DFT results

HSE06@PBE run on HgTe, (110)-oriented slab, about 7 Å thick finished: E_vac − E_CBM = 4.1 eV
PBE0@PBE run on rhombohedral BiSbSeTe2 (space group R3m), two-dimensional crystal, 1 layer (remark: doubtful) finished: E_vac − E_CBM = 3.9 eV
r2SCAN run on rhombohedral Li4CdP2(11-20) surface (space group R-3m), 4.4 Å film finished: E_vac − E_CBM = 2.3 eV
PBE run on tiemannite (HgSe), (110) surface, 6.6 Å film finished: E_vac − E_CBM = 4.7 eV
PBE run on CuInS2 (space group P63/mmc), (11-20) surface, 5.9 Å film finished: E_vac − E_CBM = 4.5 eV; vs lab value: CuInS2 (chalcopyrite, I-42d): electron affinity = 4.04 eV
PBEsol+D3(BJ) run on wurtzite AlAs(10-10) surface, 10.4 Å film finished: E_vac − E_CBM = 3.8 eV; vs lab value: AlAs (zincblende, F-43m): electron affinity = 3.51 eV (298 K)
LAK run on trigonal CdZnSSe(11-20) surface (space group P3m1), 8.1 Å film finished: E_vac − E_CBM = 3.7 eV
PBE run on orthorhombic SnGeSSe(110) surface (space group Pmc2_1), 8.8 Å film finished: E_vac − E_CBM = 3.8 eV
PBEsol run on wurtzite InN (space group P63mc), (10-10) surface, 6.1 Å film finished: E_vac − E_CBM = 4.6 eV; vs lab value: InN (P63mc): electron affinity = 5.8 eV (approximate value)
PBEsol run on tetragonal LiZnPS4(100) surface (space group I-4), 11.4 Å film finished: E_vac − E_CBM = 3.7 eV
LDA run on trigonal Pb3S2Se(11-20) surface (space group P-3m1), 4.2 Å film finished: E_vac − E_CBM = 3.5 eV
LDA run on GaVC2 (space group P63mc), (11-20) surface, 4.9 Å film finished: E_vac − E_CBM = 4.4 eV
r2SCAN+rVV10 run on orthorhombic SiSn(100) surface (space group Ama2), 4.2 Å film, hydrogen-capped finished: E_vac − E_CBM = 3.1 eV
LDA run on PbSiAs2 (space group R3m), sheet, 1 layer (remark: doubtful) finished: E_vac − E_CBM = 3.9 eV
r2SCAN run on thortveitite (Sc2Si2O7) (space group C2/m), (110) surface, 10.1 Å film finished: E_vac − E_CBM = 2.7 eV
PBE run on wurtzite LiBr(10-10) surface, 10.7 Å film finished: E_vac − E_CBM = 2.2 eV
rev-vdW-DF2 run on rhombohedral Cu2ReBr6 (space group R-3), two-dimensional crystal, 1 layer finished: E_vac − E_CBM = 5.4 eV
r2SCAN run on cubic ZrPtGe(110) surface (space group F-43m), 10.8 Å film finished: E_vac − E_CBM = 3.8 eV
PBEsol run on zinc-blende BeS(110) surface (space group F-43m), 5.2 Å film finished: E_vac − E_CBM = 4.4 eV
PBE run on monoclinic Mg2CdHgTe4(010) surface (space group Cm), 9.3 Å film finished: E_vac − E_CBM = 3.9 eV
r2SCAN+rVV10 run on monoclinic WSTe (space group Cm), two-dimensional crystal, 2 layers (remark: doubtful) finished: E_vac − E_CBM = 3.3 eV
PBE run on beta-Si3N4(0001) surface, 7.3 Å film finished: E_vac − E_CBM = 4.0 eV; vs lab value: Si3N4 (amorphous): electron affinity = 2.1 eV
PBE run on CuPt-ordered In2AsSb (space group R3m), (11-20) surface, 6.7 Å film finished: E_vac − E_CBM = 4.3 eV
LDA run on zircon-type LaVO4(110) surface, 5.3 Å film finished: E_vac − E_CBM = 4.1 eV